Computed values

HfPdAgIn(110) surface in F-43m, cubic, 11.6 Å thick film; HSE06; theoretical bandgap energy 0.00 eV
Ba2Pd4ZnIn3 in C222, orthorhombic, neutral barium vacancy, 30-atom supercell; HSE06; electronic density of states near the Fermi level (within about 0.4 eV) 0.409 states/eV per atom
HgZn4S2Te3(11-20) surface in R3m, rhombohedral, 6.2 Å thick film; HSE06; theoretical minimum direct band gap 2.377 eV
Hf2S in P63/mmc, hexagonal, molybdenum substitutional on hafnium, substitution level 1/16; HSE06; electronic density of states near the Fermi level (within about 0.4 eV) 0.403 states/eV per atom
Ga3Al4As2Sb5 in P1, triclinic, indium substitutional on aluminum (site 3 of 4), substitution level 1/8; HSE06 (remark: doubtful: it includes the strain energy of another functional's geometry); energy of substitution 0.34 eV
CeY3S6(010) surface in P21/m, monoclinic, 7.8 Å thick film; GGA-PBEsol; electronic density of states near the Fermi level (within about 0.2 eV) 0.821 states/eV per atom; highest spin moment of any atom 0.868 μB
Ge3As2P in C2/m, monoclinic, free-standing 2D crystal, 2 monolayers; r²SCAN+rVV10; valence band maximum below the vacuum level 5.19 eV
FeCo2Ni in P4/mmm, tetragonal; GGA-PBEsol; a-axis lattice constant 3.478 Å; lattice parameter c 3.496 Å
YScIn2N4 in I-4m2, (100) surface, 11.8 Å film; N12-SX; valence band maximum below the vacuum level 4.10 eV
Ru3RhAl4 in I4/mmm, (100) surface, 10.5 Å film; MS-B86bl; theoretical bandgap energy 0.00 eV
Sn2SbSe4 in Fdd2, orthorhombic; HLE17; electronic density of states near the Fermi level (within about 0.4 eV) 0.371 states/eV per atom
CsCl-type ScAu, yttrium substitutional on scandium, substitution level 1/16; r²SCAN-L; electronic density of states near the Fermi level (within about 0.4 eV) 0.809 states/eV per atom
Nb2Ru3Al(101) surface in P4/mmm, tetragonal, 11.7 Å thick film; r²SCAN; surface formation energy 2.83 J/m^2
Ag2Al2SeS3 in C2, monoclinic; WC (remark: doubtful: it includes the strain energy of another functional's geometry); mixing enthalpy with respect to I-42d AgAlS2 and I-42d AgAlSe2 2.917 meV per atom
Sn2GeSi11 in P1, triclinic, arsenic substitutional on tin (next to 2 Si and 2 Sn), substitution level 1/4; HSE06 (remark: doubtful: it includes the strain energy of another functional's geometry); energy of substitution -0.23 eV
rock-salt SrPo, tellurium substitutional on polonium, substitution level 1/16; LDA; theoretical largest gap near E_F 1.463 eV; theoretical HOMO-LUMO energy gap ΔE_HL 1.463 eV
MnRhNiGa in F-43m, (110) surface, 4.2 Å film; GGA-PBEsol; vacuum work function 4.66 eV
ScAl5N6(10-10) surface in P31m, trigonal, 9.6 Å thick film; r²SCAN+D3(BJ); electron affinity 2.65 eV
FeBiO4(110) surface in I41md, tetragonal, 9.7 Å thick film; GGA-PBEsol; highest spin moment of any atom 2.509 μB
BiSb3Se8 in P1, triclinic; PET-MAD-S 1.6+D3(BJ) (machine-learned potential); bulk modulus 23 GPa
NiSnO3 in R3c, rhombohedral; r²SCAN; highest spin moment of any atom 1.623 μB
Cu6BiO8 in Fm-3m, neutral O interstitial, 30-atom cell, from the pure elements; r²SCAN; defect formation enthalpy ΔH_f 0.66 eV
ScSiSe3 in R-3, rhombohedral; MACE-MPA-0+D3(BJ) (machine-learned potential) (remark: without LO-TO splitting); maximum zone-center phonon frequency (no LO-TO splitting) 563 1/cm
In3Al3As4Sb2 in P2, monoclinic, zinc substitutional on indium (next to 2 As and 2 Sb), substitution level 1/6; vdW-DF3-opt2 (remark: doubtful: it includes the strain energy of another functional's geometry); energy of substitution 0.38 eV
V3Cr2 in I4/mmm, (001) surface, 21.8 Å film; GGA-PBEsol; surface formation energy 2.92 J/m^2
Sc2Co2Zn, film with its surfaces parallel to the (100) planes, around 10 Å in thickness, indices relative to the ordered structure's axes, outermost Co exchanged for Ni; HSE06; electronic density of states near the Fermi level (within about 0.2 eV) 0.439 states/eV per atom
SrCa2Ga2(100) surface in I4/mmm, tetragonal, 12.1 Å thick film; r²SCAN+SOC (remark: doubtful: it includes the strain energy of another functional's geometry); surface formation energy 0.57 J/m^2
Cu5GaAl2 in I4/mmm, tetragonal; HSE06; theoretical bandgap energy 0.00 eV
Nb5TiC6(010) surface in C2/m, monoclinic, 14.1 Å thick film; HSE06; theoretical bandgap energy 0.00 eV
ZrFeNiSi2(100) surface in I-4m2, tetragonal, 3.7 Å thick film; HSE06 (remark: doubtful); vacuum work function 4.06 eV
BaP3 in P21/c, Sr substituting for Ba, 1 in 8; PBEsol+D3(BJ) (remark: doubtful: it includes the strain energy of another functional's geometry); energy of substitution 0.25 eV
CaRuSn in P4/nmm, (100) surface, 13.5 Å film; LDA (remark: doubtful: it includes the strain energy of another functional's geometry); surface formation energy 1.37 J/m^2